Computed values

crystal & functional & strain energy of magnet and cap [J/m²] \\
\hline
Pt (substrate)/Co$_{3}$/Ag$_{1}$ (cap) strained by −0.8% & PBEsol & 2.33 \\